Formula & System & Functional & Remark & ¹⁷O C_Q [MHz] \\
\hline
amorphous InGaZnO4 of low density (5.53 g/cm³) & O atom (bonded to 3 Ga; 3.22 Å from the defect) at an O vacancy holding one H (charge -1; as H on metal; the missing O was bonded to 1 Ga and 2 Zn; nearest metals Zn at 1.8 Å, Zn at 2.5 Å, Ga at 2.7 Å, Zn at 3.4 Å and Ga at 3.8 Å) & HSE06 on r2SCAN geometries & such values missed their lab check; a learned potential made the glass; metals trap two of the electrons, and in HSE06 such forms are almost never as stable as charge +1 & 5.36 \\